DFT results

Cs2Pd(NO2)2Cl2 [P-1] by r2SCAN => effective mass of electrons 3.00 mₑ
C2H6CdO6 [P21/c] by r²SCAN+rVV10 => effective mass of electrons 2.90 mₑ
Tl(H2)(SH) [Pmc21] by r²SCAN+rVV10 => effective mass of electrons 0.53 mₑ
Sr2FeN2 [P-1] by r2SCAN => effective mass of electrons 3.00 mₑ
C<sub>6</sub>H<sub>5</sub>N<sub>3</sub>OS [P2<sub>1</sub>] by r²SCAN+rVV10 => effective mass of electrons 21.00 mₑ
CsInSnBr6 [P312] by r²SCAN+rVV10 => effective mass of electrons 1.20 mₑ
Ag<sub>3</sub>Cl<sub>2</sub>F [Cmc2<sub>1</sub>] by r2SCAN => effective mass of electrons 0.33 mₑ
C15H13ClO4 [P-1] by r²SCAN+rVV10 => effective mass of electrons 5.40 mₑ
C<sub>5</sub>H<sub>10</sub>N<sub>2</sub>O<sub>7</sub>P<sub>2</sub> [P-1] by r²SCAN+rVV10 => effective mass of electrons 14.00 mₑ
Cd(NH3)2I2 [C2/m] by r²SCAN+rVV10 => effective mass of electrons 0.31 mₑ
K<sub>3</sub>In(AsO<sub>4</sub>)<sub>2</sub> [C2/m] by r2SCAN => effective mass of electrons 0.48 mₑ
CdZr<sub>2</sub>TeO<sub>8</sub> [Cmmm] by r2SCAN => effective mass of electrons 0.70 mₑ
C20H16N6O8S2 [P-1] by r²SCAN+rVV10 => effective mass of electrons 30.00 mₑ
AgAsS2 [P21/c] by r²SCAN+rVV10 => effective mass of electrons 0.33 mₑ
NaAmPO<sub>4</sub> [P3m1] by r2SCAN => effective mass of electrons 0.42 mₑ
ordered Hg<sub>0.25</sub>Zn<sub>0.75</sub>Te [Pmn2<sub>1</sub>] by r²SCAN+rVV10 => effective mass of electrons 0.10 mₑ
CsCuRhF<sub>6</sub> [Imma] by r2SCAN => effective mass of electrons 10.00 mₑ
LiCuNp2O2Se2 [P-4m2] by r2SCAN => effective mass of electrons 3.20 mₑ
SrMn(PO<sub>4</sub>)<sub>2</sub> [P-1] by r²SCAN+U => effective mass of electrons 20.00 mₑ
(NO<sub>2</sub>)ClO<sub>4</sub> [C2/c] by r²SCAN+rVV10 => effective mass of electrons 37.00 mₑ
K<sub>6</sub>Te<sub>2</sub>Se [Immm] by r²SCAN+rVV10 => effective mass of electrons 0.33 mₑ
Y3O4Br [Cmcm] by r2SCAN => effective mass of electrons 0.50 mₑ
CsRbSiSe<sub>3</sub> [C2/m] by r²SCAN+rVV10 => effective mass of electrons 1.10 mₑ
CsRb<sub>2</sub>SrBr<sub>5</sub> [Immm] by r²SCAN+rVV10 => effective mass of electrons 0.42 mₑ